Computed values

Within r2SCAN+rVV10, an unsupported (101) nanosheet comprising 8 cationic layers of orthorhombic Pca21-HfO$_{2}$ (polar axis: c, biaxial strain: -1.5%, adsorbates: none) (remark: not checked against measurements; it may have no barrier to the lower form; only metastable) is found to have a mean cation–O bond length for 2-coordinate O on the negatively polarized surface of 1.98 angstrom, a mean Bader charge on O atoms coordinated to 2 cations on the negatively poled surface of -1.23 e, a mean cation–O bond length for 3-coordinate O on the negatively polarized surface of 2.10 angstrom and a mean Bader charge on O atoms coordinated to 3 cations on the negatively poled surface of -1.30 e.